Computed values

Task: estimate the HSE06+D3(BJ) result for cubic perovskite CsCdF₃.
Answer: computed largest energy gap near the Fermi level 5.396 eV and computed E_LUMO − E_HOMO 5.396 eV

Task: estimate the r²SCAN result for Pb2GeSi3C3Sn3 in Cm (remark: doubtful).
Answer: D(E) averaged from about 0.4 eV below to about 0.4 eV above E_F 0.205 states/eV per atom

Q: What does PBEsol give for neutral Au on the Sn site (Au_Sn) in AuSn in Cmcm (under -1.5% of biaxial strain in the (11-20) plane, 32-atom cell, Sn-rich) (remark: doubtful)?
A: The defect formation energy is 1.16 eV.

Q: What does r²SCAN give for LiSr₂ReO₆ in I4/m (remark: doubtful: it includes the strain energy of another functional's geometry)?
A: The E_f is -2.56 eV per atom.